single zirconium adatom at a close-packed step of Pt(100) by transition-state theory on RPBE with r²SCAN+rVV10's prefactor (remark: the same calculation in r2SCAN+rVV10 missed its lab check on barriers; the adatom is metastable, as it's lower once it enters or rearranges the surface) → adatom jump rate per path on the terrace at 25 °C 9.6e-11 s⁻¹, adatom jump rate per path on the terrace at 100 °C 3.2e-06 s⁻¹, adatom jump rate per path on the terrace at 250 °C 0.46 s⁻¹, adatom jump rate per path on the terrace at 400 °C 330 s⁻¹